Computed values

ordered InSb0.5P0.5 in P-4m2, tetragonal by revPBE+D3(BJ) => volume per atom 30.0 Å^3/atom
NiAl3(010) slab in C2/m, monoclinic, slab thickness = 5.6 Å by WC (remark: doubtful: it includes the strain energy of another functional's geometry) => γ_surf 1.49 J m⁻²
Hg2AsI in R3m, (11-20) surface, 8.9 Å film by LDA => CBM depth below vacuum 4.27 eV
SnSi2Ge3 in Imm2, orthorhombic by HSE06 => calculated E_g 0.83 eV
YSc2N3 in C2/m, monoclinic, neutral nitrogen vacancy (V_{N}) (next to 5 Sc and 1 Y), 24-atom cell, chemical potentials of the pure elements by SevenNet-l3i5 (machine-learned potential) => E_form 3.38 eV
Co3Ge2(11-20) slab in P-6m2, hexagonal, slab thickness = 7.7 Å by PBE (remark: doubtful: it includes the strain energy of another functional's geometry) => γ_surf 1.39 J m⁻²
hexagonal-diamond Ge in P63/mmc, (11-20) surface, 6.1 Å film, hydrogen-capped by r2SCAN => CBM depth below vacuum 2.84 eV
Pd4Se(001) slab in P-421c, tetragonal, slab thickness = 8.5 Å by LDA (remark: doubtful: it includes the strain energy of another functional's geometry) => γ_surf 1.60 J m⁻²
Sn4Pt4S8Te7Se in P3m1, trigonal by PET-MAD-S 1.6 (machine-learned potential) (remark: doubtful: it includes the strain energy of another functional's geometry) => enthalpy of mixing ΔH_mix from the P3m1 end members SnPtS2Se2 and SnPtS2Te2 15.22 meV atom⁻¹
Zn2CdSSe2 in P1, triclinic by MACE-MPA-0 (machine-learned potential) => volume per atom 24.5 Å^3/atom
ScZnSi in P-6m2, hexagonal, neutral hydrogen in an interstitial position (H_{i}), 36-atom cell, chemical potentials of the pure elements by MACE-MPA-0 (machine-learned potential) (remark: doubtful: it relaxed to a cell whose proportions differ from the given one's by over 8%) => E_form -0.12 eV
WMo3Se4Te4 in P3m1, trigonal, neutral tellurium vacancy (V_{Te}) (site 3 of 4), 36-atom cell, chemical potentials of the pure elements by r2SCAN (remark: doubtful: it includes the strain energy of another functional's geometry) => E_form 2.41 eV
2H-SnS2, 2D slab, 4 layers thick by r²SCAN+D3(BJ) => energy of cleavage 0.30 J m⁻²
β-tin Si(110) slab, slab thickness = 6.8 Å by PBE (remark: doubtful: the k-mesh, or the interpolation on it, may be too coarse) => electronic density of states near the Fermi level (within about 0.2 eV) 0.445 states/eV per atom
Bi2Sb2Se3Te3 in Pm, monoclinic, 2D slab, 1 monolayer by HSE06@PBE (remark: doubtful) => VBM depth below vacuum 5.32 eV
rutile TiO2(110) slab, slab thickness = 6.4 Å by r2SCAN => CBM depth below vacuum 5.04 eV [observed: TiO2 (rutile, P42/mnm): electron affinity 4 eV]
GaAl7 in R-3m by r²SCAN+D3(BJ)-ATM => electronic DOS g(E_F) 0.382 states/eV per atom
MgO in Fm-3m, (001) surface, 10.6 Å film by PBE => average nearest-neighbor distance ⟨d_NN⟩ 2.116 angstrom, slab thickness d between the centres of the outermost atoms 8.553 angstrom, shortest interatomic distance d_min 2.105 angstrom
Pb3SSeTe in I4mm, (100) surface, 8.7 Å film by PBE => CBM depth below vacuum 3.85 eV
Ni3In2Sb2(001) slab in C2/m, monoclinic, slab thickness = 5.0 Å by PBEsol => calculated E_g 0.00 eV
WC-type NbN in P-6m2, (11-20) surface, 7.3 Å film by PBE (remark: doubtful: it includes the strain energy of another functional's geometry) => γ_surf 2.88 J m⁻²
Pb3SnO4 in Pm, monoclinic, 2D slab, 2 layers thick by PBE+D3(BJ) (remark: doubtful) => VBM depth below vacuum 4.93 eV
ordered Mg0.2Zn0.8Te in Cm, monoclinic, neutral tellurium vacancy (V_{Te}) (site 3 of 5), 30-atom cell, chemical potentials of the pure elements by PBE (remark: doubtful: it includes the strain energy of another functional's geometry) => E_form 2.78 eV
ordered PtGe0.5Si0.5 in Pmc21, orthorhombic, arsenic atom occupying a germanium lattice site (As_{Ge}), substitution level 1/8 by PBEsol => lattice constant a 3.671 angstrom, unit-cell edge length b 6.006 angstrom, c 5.669 angstrom, ⟨d_NN⟩ (dopant site, 8-fold coordination) 2.680 angstrom, per-atom volume change ΔV/V_0 0.462 %